formula & symmetry & method & result \\
\hline
EuNiIn₂ & Cmcm, orthorhombic & r2SCAN & mean Bader charge (Eu) 1.23 e; mean Bader charge (Ni) -0.75 e; mean Bader charge (In) -0.24 e \\
Pd₈Au₂Al & C2/m, monoclinic & r2SCAN & mean Bader charge (Pd) -0.19 e; mean Bader charge (Au) -0.14 e; mean Bader charge (Al) 1.83 e \\
SrRh2Sb2 & C2/m & r2SCAN & mean Bader charge (Sr) 1.44 e; mean Bader charge (Rh) -0.71 e; mean Bader charge (Sb) -0.01 e \\
Au4Ga3Sn3 & P3m1 & r2SCAN & mean Bader charge (Au) -0.92 e; mean Bader charge (Ga) 0.56 e; mean Bader charge (Sn) 0.67 e \\
AgNI & P2₁/c, monoclinic & r2SCAN+rVV10 & mean Bader charge (Ag) 0.32 e; mean Bader charge (N) -0.02 e; mean Bader charge (I) -0.30 e \\
Rh₃VS₄ & P4̄3m, cubic & r2SCAN & mean Bader charge (Rh) 0.27 e; mean Bader charge (V) 1.36 e; mean Bader charge (S) -0.54 e \\
Ba₉Sc₂Si₆O₂₄ & R3̄, rhombohedral & r2SCAN & mean Bader charge (Ba) 1.61 e; mean Bader charge (Sc) 2.15 e; mean Bader charge (Si) 3.29 e; mean Bader charge (O) -1.61 e \\
C₁₈H₁₉NO₂ & P1̄, triclinic & r2SCAN+rVV10 & mean Bader charge (C) 0.16 e; mean Bader charge (H) 0.04 e; mean Bader charge (O) -1.20 e; mean Bader charge (N) -1.26 e \\